Al2GaAsSb2(010) surface [Cm], 6.4 Å film by HSEsol → theoretical band gap Eg 0.6 eV
ordered W0.5Mo0.5 [P4/nmm] by HSE06 → theoretical band gap Eg 0.0 eV
AlPdZr2(110) surface [P4/mmm], 6.4 Å film by HSE12s → theoretical band gap Eg 0.0 eV
LaCuO3 [R-3c] by MN12-SX → theoretical band gap Eg 0.0 eV
InTi2S(11-20) surface [R3m], 10.0 Å film by HSE06 → theoretical band gap Eg 0.0 eV
Ag2HgGeSe2Te2 [C2] by PBEsol → theoretical band gap Eg 0.0 eV
BaTa2O6 (barium metatantalate) [P-31m] by DD-RSH-CAM → theoretical band gap Eg 7.3 eV; vs experimental value: BaTa2O6 (orthorhombic): band gap 4.1 eV
YbNi2Si2 [I4/mmm], (100) surface, 3.9 Å film by r2SCAN+SOC → theoretical band gap Eg 0.0 eV